First-principles data

According to HSE06+D3(BJ), C1 S2 (space group C2/c, No. 15) has a calculated band gap of 3.7 eV.

At the HISS level, C₄H₁₂Br₄CuN₂ (space group C2/c, No. 15) (external pressure of 3 GPa) shows a largest on-site spin moment of 0.589 μ_B.

According to DFT (r2SCAN), O1 S2 Sc2 (space group P4/nmm, No. 129) (+3.6% (001) biaxial strain) has a calculated minimum direct band gap of 0.493 eV.

At the DFT (r2SCAN) level, Cs4 P1 Rb2 Sb1 (space group P6̄m2, No. 187) shows a formation energy from the elements of -0.4 eV per atom.

At the rVV10 level, C₁₈H₄I₄N₄S₄ (space group P1̄, No. 2) (external pressure of 2 GPa) (remark: doubtful: the cell isn't fully relaxed) shows a cell volume per atom of 14 Å³/atom.

According to mBEEF, Ga5 Mo1 Ni1 Ta1 (space group Pmm2, No. 25) (remark: doubtful: it includes the strain energy of another functional's geometry) has a formation energy from the elements of -0.3 eV per atom.

According to hybrid DFT (HSE06), P4 Sn3 (space group P4̄3m, No. 215) (-0.8% (111) biaxial strain) has an a-axis lattice constant of 5.568 Å, a crystallographic density Dx of 4.617 g/cc, an avg. NN distance rNN of 2.527 Å, a distance from tin to the closest atom in its first coordination shell of 2.525 Å, a first-shell Sn bond distance (max.) of 2.536 Å and an εzz (z normal to the (111) plane) of 0.312 %.

According to HISS, Hf1 K2 Li2 S4 (space group C2/m, No. 12) (fixed K₂Li₂HfSe₄ cell) has a bulk modulus of 20 GPa.

According to DFT (r2SCAN), Hf1 Se6 Ti2 (space group C2/m, No. 12) (-0.8% (001) biaxial strain) has a first-shell Ti bond distance (max.) of 2.596 Å and an εzz (z normal to the (001) plane) of 1.046 %.

At the PET-OMAD-S (machine-learned potential) level, As1 C2 Ti3 (space group P6₃/mmc, No. 194) (-3% (101̄0) biaxial strain) shows a cell volume per atom of 11 Å³/atom.

According to HISS, As1 Fe1 Nb1 (space group P6̄2m, No. 189) (remark: not the ground state) has a calculated band gap of 0.0 eV.

At the DFT (r2SCAN) level, Pt3 Ta1 (space group Pm3̄m, No. 221) shows a formation energy from the elements of -0.6 eV per atom.

According to DFT (r2SCAN), B2 Ba2 Co1 O6 (space group R3̄m, No. 166) has a cell volume per atom of 12 Å³/atom.

According to HSE06+D3(BJ), Hf2 S7 Se3 Zr3 (space group P3m1, No. 156) (fixed Zr₃Pt₂S₇Se₃ cell) has a calculated minimum direct band gap of 1.443 eV.

At the DFT (PBEsol) level, Tb2O3 (space group P-3m1) (-1% biaxial strain in the (0001) plane) (remark: doubtful: the cells may be in different spin or electronic states, so their differences needn't come from the stated change) shows an electronic density of states near the Fermi level (within about 0.2 eV) of 2.457 states/eV per atom and a total energy per atom referenced to zero strain of 0.766 meV per atom.

According to MS2, Ge2Si11C (space group Imm2) has a calculated minimum direct band gap of 0.199 eV.